Simulation summary

## gas-phase reaction WF4 → WF3 + F
ωB97M-V//PBE0-D3(BJ) results
reaction enthalpy at 298 K: 519.1 kJ/mol

## gas-phase reaction SiHCl3 → SiCl3 + H
ωB97M-V//PBE0-D3(BJ) in PySCF results
remark: not checked against measurements
reaction enthalpy at 298 K: 388.1 kJ/mol

## gas-phase reaction MoOCl4 + Si(OH)(OSiH3)3 → MoO(OH)Cl3 + SiCl(OSiH3)3, second reactant: a molecular model of a lone silanol; surface modeled: silica
PW6B95-D3(BJ)//ωB97X-D3(BJ) results
remark: not checked against measurements
reaction enthalpy at 298 K: 20.3 kJ/mol

## the gas-phase reaction InH2(NiPr2) → InH2(NHiPr) + propene
CCSD(T)//PBE0-D3(BJ) results
remark: not checked against measurements
reaction enthalpy at 298 K: 65.1 kJ/mol

## abstraction IrH(CO)₄(g) + OH(g) → Ir(CO)₄(g) + H₂O(g)
r2SCAN-D4//ωB97X-D3(BJ) results
remark: the same calculation in ωB97M-V missed its lab check on transition metals' reaction enthalpies; strong spin-orbit coupling is left out
reaction enthalpy at 298 K: -185.3 kJ/mol

## gas-phase reaction Ni(EtCp)2 → Ni(EtCp) + EtCp
ωB97M-V//PBE0-D3(BJ) results
remark: not checked against measurements
reaction enthalpy at 298 K: 336.5 kJ/mol

## gas-phase reaction Al(CH3CH(CH2)CH3)3 → AlH(CH3CH(CH2)CH3)2 + CH3C(CH2)CH3
ωB97M(2)//PBE0-D3(BJ) results
remark: the same calculation in ωB97M-V missed its lab check
reaction enthalpy at 298 K: 106.5 kJ/mol

## the gas-phase reaction Ca(dmap)2 + H2O → Ca(OH)(dmap) + Hdmap, dmap: 1-dimethylamino-2-propoxo
CCSD(T)//PBE0-D3(BJ) results
remark: not checked against measurements
reaction enthalpy at 298 K: 58.6 kJ/mol